DFT results

PBE run on alpha-cristobalite SiO2 in P41212, Ge substituting for Si, 1 in 8 finished: substitution energy E_sub = 3.7 eV
PW91 run on TiS in P-6m2, (11-20) face, 6.4 Å film finished: DOS within ~0.2 eV of EF = 0.876 states/eV per atom